According to GGA-PBEsol, Cu2ZnSi2 in C2/m, #12 ((001) biaxial strain, ε∥ = +2%, ε⊥ = 0) has a density of states within about 0.2 eV of the Fermi level of 0.305 states/eV per atom, an energy relative to the unstrained cell of 8.021 meV/atom and a mean in-plane stress, positive in tension of 4.323 GPa.

At the r²SCAN level, YGa2AlN4 in C2/m, #12 shows a density of 5.944 g/cm³, a mean distance to the nearest neighbour of 2.065 Å, a lattice constant a of 10.02 Å, a lattice constant b of 3.068 Å, a lattice constant c of 5.705 Å and a β of the conventional cell of 97.23 °.